Simulation summary

amorphous InGaZnO4, O atom (bonded to 3 In and 1 Ga; 2.81 Å from the defect) at an O vacancy holding one H (charge -1; as H on metal; the missing O was bonded to 2 Ga and 1 Zn; nearest metals Ga at 1.9 Å, Zn at 2.5 Å, Ga at 2.9 Å, Ga at 3.1 Å and In at 3.6 Å) by r²SCAN (remark: not checked against measurements; a learned potential made the glass; metals trap two of the electrons, and in HSE06 such forms are almost never as stable as charge +1; includes a lasting rearrangement of the glass; without the cell's charged background, about 0.2 eV higher per unit of positive charge; with the core hole its sign may differ) => initial-state O 1s binding-energy shift (relative to its element's mean in the defect-free film) -0.09 eV, initial-state O 1s binding-energy shift (relative to the same atom without the defect) 0.06 eV